DFT results

At the PBEsol level, Rb2KNaPb4Sb4 (Cm) shows a mean distance from K to its 7 nearest neighbours of 3.532 Å and a mean distance from Na to its 7 nearest neighbours of 3.468 Å.